Simulation summary

Mo6Nb2Ta (C2/m, no. 12), -4.5% strain applied along the [100] axis
functional: DFT-r2SCAN
lattice constant a: 12.57 Å
lattice constant b: 4.560 Å
lattice constant c: 5.388 Å
density: 10.78 g/cm³
mean distance to the nearest neighbour: 2.635 Å
shortest distance from Mo to its first shell of neighbours: 2.631 Å